{"compound": "Zn2AuTe3", "space_group": "Cc", "method": "r2SCAN+rVV10", "closest Zn–Te contact distance [Å]": 2.62, "closest Au–Te contact distance [Å]": 2.66}
{"compound": "monoclinic GaScI4", "space_group": "C2/m", "method": "r2SCAN+rVV10", "closest Sc–I contact distance [Å]": 2.83, "closest Ga–I contact distance [Å]": 3.15}